| Compound | Symmetry | Method | Remark | Computed electronic band gap [eV] |
|---|---|---|---|---|
| Ga₄Ge | R3̄m, #166 | PBE | doubtful: the gap is so narrow that the bands may be crossed or inverted | 0.1 |